Simulation summary

Cd₂Zn₄S₃Se₃ (space group P3m1, trigonal), neutral Zn self-interstitial, 48-atom supercell, referenced to the pure elements / DFT-PBEsol (remark: doubtful) / defect formation energy 1.99 eV
Ta2V3Mo (space group R-3m), neutral Mo-on-V antisite, 24-atom cell, from the pure elements / r²SCAN-L (remark: doubtful: it includes the strain energy of another functional's geometry) / defect formation energy 0.14 eV
magnesium zinc oxide Mg₂ZnO₃ (space group Ama2, orthorhombic), neutral Mg self-interstitial, 24-atom supercell, referenced to the pure elements / DFT-PBEsol / defect formation energy -1.04 eV
Ca₂MgNi₂ intermetallic (space group P4/mbm, tetragonal), neutral Mg vacancy, 30-atom supercell, referenced to the pure elements / r²SCAN+rVV10 / defect formation energy 1.27 eV